{"formula": "Zr2B", "sg": "R3m", "case": "neutral vacancy on the zirconium sublattice (site 1 of 4), 24-atom cell, Zr-rich", "xc": "r2SCAN+SOC", "remark": "doubtful: it includes the strain energy of another functional's geometry", "energy of formation [eV]": 4.04}
{"formula": "EuBaH2Cl2", "sg": "Imma", "xc": "r²SCAN", "magnetic moment [μB per atom]": 1.17}
{"formula": "AgPt2Mg4", "sg": "R-3m", "xc": "r2SCAN+SOC", "density of states within about 0.2 eV of the Fermi energy [states/eV per atom]": 0.322}
{"formula": "Cu2InO4", "sg": "I41/a", "case": "neutral He interstitial, 28-atom cell", "xc": "r²SCAN", "density of states within about 0.4 eV of the Fermi energy [states/eV per atom]": 0.204, "spin polarisation of the electronic states near the Fermi level [%]": 50.32, "largest on-site spin moment [μB]": 0.563}
{"formula": "Ga3Cu2La", "sg": "P6/mmm", "case": "substitutional tin on the gallium site, 1 in 18", "xc": "r²SCAN", "substitutional energy [eV]": 0.57}
{"formula": "Al7P6As", "sg": "Imm2", "case": "neutral vacancy on the aluminum sublattice (site 2 of 4), 28-atom cell, from the pure elements", "xc": "GGA-PBEsol", "energy of formation [eV]": 5.06}
{"formula": "Ga2MoTi3", "sg": "Cmmm", "xc": "r²SCAN", "ΔE_f [eV atom⁻¹]": -0.50}
{"formula": "Ga5P4Sb (100) surface", "sg": "I-4", "case": "17.6 Å film", "xc": "r²SCAN", "average nearest-neighbor distance [Å]": 2.382, "film thickness (nucleus to nucleus) [Å]": 17.32, "minimum distance between any two atoms [Å]": 2.271}
{"formula": "Ru2SrGeAs (100) surface", "sg": "I4mm", "case": "8.5 Å film", "xc": "GGA-PBEsol", "γ_surf [J m-2]": 1.71}
{"formula": "AlPd2Pt (101) surface", "sg": "I4/mcm", "case": "6.7 Å film", "xc": "mBEEF", "remark": "doubtful: it includes the strain energy of another functional's geometry", "γ_surf [J m-2]": 1.57}
{"formula": "Al4NiCo2Rh (10-10) surface", "sg": "R-3m", "case": "3.5 Å film", "xc": "PET-OMat-S (machine-learned potential)", "γ_surf [J m-2]": 2.19}
{"formula": "MgAgCuIn", "sg": "F-43m", "case": "(110) surface, 9.2 Å film", "xc": "PET-OMat-S (machine-learned potential)", "remark": "doubtful: the cells may differ in a second way, such as a distortion that only some of them made, so their differences needn't come from the stated change", "γ_surf [J m-2]": 0.69}